Simulation summary

We ran scalar-relativistic ωB97M-V on the germanium–tin neutral-atom pair in isolation (lowest-energy electronic solution found, vs. two non-interacting atoms) (remark: not checked against measurements) and found that its interatomic potential energy U(r) at r = 1.3 Å is 43.68 eV, its interatomic potential energy U(r) at r = 1.4 Å is 27.91 eV, its interatomic potential energy U(r) at r = 1.5 Å is 17.64 eV, its interatomic potential energy U(r) at r = 1.6 Å is 10.86 eV, its interatomic potential energy U(r) at r = 1.8 Å is 3.348 eV and its interatomic potential energy U(r) at r = 2 Å is -0.069 eV.

We ran scalar-relativistic ωB97M-V on the gallium–yttrium neutral-atom pair in isolation (lowest-energy electronic solution found, vs. two non-interacting atoms) (remark: not checked against measurements) and found that its interatomic potential energy U(r) at r = 0.3 Å is 7800.1 eV, its interatomic potential energy U(r) at r = 0.35 Å is 5245.8 eV, its interatomic potential energy U(r) at r = 0.4 Å is 3657.4 eV, its interatomic potential energy U(r) at r = 0.45 Å is 2603.9 eV, its interatomic potential energy U(r) at r = 0.5 Å is 1912.3 eV and its interatomic potential energy U(r) at r = 0.6 Å is 1065.5 eV.

When an isolated pair of neutral S and Au atoms (lowest electronic state found, relative to the separate atoms) is calculated with scalar-relativistic ωB97M-V (remark: not checked against measurements), the interatomic potential energy U(r) at r = 0.3 Å is 7416.3 eV, the interatomic potential energy U(r) at r = 0.35 Å is 4987.0 eV, the interatomic potential energy U(r) at r = 0.4 Å is 3463.7 eV, the interatomic potential energy U(r) at r = 0.45 Å is 2454.2 eV, the interatomic potential energy U(r) at r = 0.5 Å is 1775.9 eV and the interatomic potential energy U(r) at r = 0.6 Å is 992.9 eV.

When the carbon–bismuth neutral-atom pair in isolation (lowest-energy electronic solution found, vs. two non-interacting atoms) is calculated with scalar-relativistic CCSD(T) (remark: not checked against measurements), the interatomic potential energy U(r) at r = 0.7 Å is 278.7 eV.

We ran scalar-relativistic CCSD(T) on an isolated pair of neutral H and Li atoms (lowest electronic state found, relative to the separate atoms) (remark: not checked against measurements) and found that its interatomic potential energy U(r) at r = 0.5 Å is 18.51 eV, its interatomic potential energy U(r) at r = 0.6 Å is 11.71 eV, its interatomic potential energy U(r) at r = 0.7 Å is 7.049 eV, its interatomic potential energy U(r) at r = 0.8 Å is 3.812 eV, its interatomic potential energy U(r) at r = 0.9 Å is 1.571 eV and its interatomic potential energy U(r) at r = 1 Å is 0.033 eV.

When the isolated neutral He–He diatomic system (lowest-energy electronic solution found, vs. two non-interacting atoms) is calculated with scalar-relativistic MP2 (remark: the same calculation in r2SCAN missed its lab check on noble gases' repulsion below 80 eV), the interatomic potential energy U(r) at r = 0.7 Å is 12.99 eV, the interatomic potential energy U(r) at r = 0.8 Å is 8.824 eV, the interatomic potential energy U(r) at r = 0.9 Å is 5.951 eV, the interatomic potential energy U(r) at r = 1 Å is 3.986 eV, the interatomic potential energy U(r) at r = 1.1 Å is 2.653 eV and the interatomic potential energy U(r) at r = 1.2 Å is 1.755 eV.

When an isolated pair of neutral Ba and Pt atoms (lowest electronic state found, relative to the separate atoms) is calculated with scalar-relativistic MP2 (remark: not checked against measurements), the interatomic potential energy U(r) at r = 0.45 Å is 6356.6 eV, the interatomic potential energy U(r) at r = 0.5 Å is 4599.3 eV, the interatomic potential energy U(r) at r = 0.6 Å is 2559.2 eV, the interatomic potential energy U(r) at r = 0.7 Å is 1474.0 eV, the interatomic potential energy U(r) at r = 0.9 Å is 550.5 eV and the interatomic potential energy U(r) at r = 1 Å is 342.0 eV.

When an isolated pair of neutral Cd and Ta atoms (lowest electronic state found, relative to the separate atoms) is calculated with scalar-relativistic Hartree-Fock (remark: not checked against measurements; lacks spin-orbit coupling, which matters here), the interatomic potential energy U(r) at r = 1.8 Å is 11.75 eV, the interatomic potential energy U(r) at r = 2 Å is 5.966 eV, the interatomic potential energy U(r) at r = 2.2 Å is 2.931 eV, the interatomic potential energy U(r) at r = 2.4 Å is 1.356 eV, the interatomic potential energy U(r) at r = 2.6 Å is 0.614 eV and the interatomic potential energy U(r) at r = 2.8 Å is 0.290 eV.

We ran scalar-relativistic PBE0 on the potassium–barium neutral-atom pair in isolation (lowest-energy electronic solution found, vs. two non-interacting atoms) (remark: not checked against measurements) and found that its interatomic potential energy U(r) at r = 1.2 Å is 93.18 eV, its interatomic potential energy U(r) at r = 1.3 Å is 66.77 eV, its interatomic potential energy U(r) at r = 1.4 Å is 48.55 eV, its interatomic potential energy U(r) at r = 1.5 Å is 35.21 eV, its interatomic potential energy U(r) at r = 1.6 Å is 25.86 eV and its interatomic potential energy U(r) at r = 1.8 Å is 14.31 eV.

We ran scalar-relativistic ωB97M-V on an isolated pair of neutral Na and Lu atoms (lowest electronic state found, relative to the separate atoms) (remark: not checked against measurements) and found that its interatomic potential energy U(r) at r = 2 Å is 3.107 eV, its interatomic potential energy U(r) at r = 2.2 Å is 1.895 eV, its interatomic potential energy U(r) at r = 2.4 Å is 1.093 eV, its interatomic potential energy U(r) at r = 2.6 Å is 0.493 eV, its interatomic potential energy U(r) at r = 2.8 Å is 0.088 eV and its interatomic potential energy U(r) at r = 3 Å is -0.238 eV.

We ran scalar-relativistic Hartree-Fock on the boron–rhenium neutral-atom pair in isolation (lowest-energy electronic solution found, vs. two non-interacting atoms) (remark: not checked against measurements; lacks spin-orbit coupling, which matters here) and found that its interatomic potential energy U(r) at r = 1.3 Å is 9.071 eV, its interatomic potential energy U(r) at r = 1.4 Å is 5.060 eV, its interatomic potential energy U(r) at r = 1.5 Å is 2.609 eV and its interatomic potential energy U(r) at r = 1.6 Å is 1.017 eV.

When the chromium–osmium neutral-atom pair in isolation (lowest-energy electronic solution found, vs. two non-interacting atoms) is calculated with scalar-relativistic MP2 (remark: not checked against measurements), the interatomic potential energy U(r) at r = 0.4 Å is 4556.9 eV, the interatomic potential energy U(r) at r = 0.45 Å is 3179.1 eV, the interatomic potential energy U(r) at r = 0.5 Å is 2279.9 eV, the interatomic potential energy U(r) at r = 0.6 Å is 1238.6 eV, the interatomic potential energy U(r) at r = 0.7 Å is 682.5 eV and the interatomic potential energy U(r) at r = 0.8 Å is 380.2 eV.

When the zinc–ruthenium neutral-atom pair in isolation (lowest-energy electronic solution found, vs. two non-interacting atoms) is calculated with scalar-relativistic LDA (remark: not checked against measurements), the interatomic potential energy U(r) at r = 1.3 Å is 31.97 eV, the interatomic potential energy U(r) at r = 1.4 Å is 20.04 eV, the interatomic potential energy U(r) at r = 1.5 Å is 12.35 eV, the interatomic potential energy U(r) at r = 1.6 Å is 7.056 eV, the interatomic potential energy U(r) at r = 1.8 Å is 1.509 eV and the interatomic potential energy U(r) at r = 2 Å is -0.597 eV.

We ran scalar-relativistic ωB97M-V on the hydrogen–helium neutral-atom pair in isolation (lowest-energy electronic solution found, vs. two non-interacting atoms) (remark: not checked against measurements) and found that its interatomic potential energy U(r) at r = 1.5 Å is 0.515 eV, its interatomic potential energy U(r) at r = 1.6 Å is 0.394 eV, its interatomic potential energy U(r) at r = 1.8 Å is 0.231 eV, its interatomic potential energy U(r) at r = 2 Å is 0.135 eV and its interatomic potential energy U(r) at r = 2.2 Å is 0.078 eV.

When the rhodium–tungsten neutral-atom pair in isolation (lowest-energy electronic solution found, vs. two non-interacting atoms) is calculated with scalar-relativistic Hartree-Fock (remark: not checked against measurements; lacks spin-orbit coupling, which matters here), the interatomic potential energy U(r) at r = 1.1 Å is 140.9 eV, the interatomic potential energy U(r) at r = 1.2 Å is 85.99 eV, the interatomic potential energy U(r) at r = 1.3 Å is 52.63 eV, the interatomic potential energy U(r) at r = 1.4 Å is 32.11 eV, the interatomic potential energy U(r) at r = 1.5 Å is 19.66 eV and the interatomic potential energy U(r) at r = 1.6 Å is 12.25 eV.

We ran scalar-relativistic r2SCAN on an isolated pair of neutral Ne and Mn atoms (lowest electronic state found, relative to the separate atoms) (remark: not checked against measurements) and found that its interatomic potential energy U(r) at r = 0.9 Å is 71.56 eV, its interatomic potential energy U(r) at r = 1 Å is 46.21 eV, its interatomic potential energy U(r) at r = 1.1 Å is 29.49 eV, its interatomic potential energy U(r) at r = 1.2 Å is 18.91 eV, its interatomic potential energy U(r) at r = 1.3 Å is 12.40 eV and its interatomic potential energy U(r) at r = 1.4 Å is 7.887 eV.